DFT results

compound, symmetry, theory, plasma energy ħω_p [eV], √⟨v_F²⟩ [×10⁵ m/s], interconnect figure of merit ρλ [×10⁻¹⁶ Ω m²], lowest plasma frequency ωp [eV], max. plasma freq. [eV], ρ0λ along the best axis [×10⁻¹⁶ Ω m²]
UCrLi₂Se₄, No. 10, r²SCAN, 0.92, 1.70, 108, 0.56, 1.11, 81.4